First-principles data

Crystal	Symmetry	Method	net magnetization [μB per atom]
La6FeAs2	P-62m	r2SCAN+rVV10	0.00
KLiPu2Te4	Cmcm	r2SCAN+rVV10	0.00
Tl3GdBr6	C2	r2SCAN+rVV10	0.70
FeNi4Ir2	C2/m	r2SCAN meta-GGA	1.04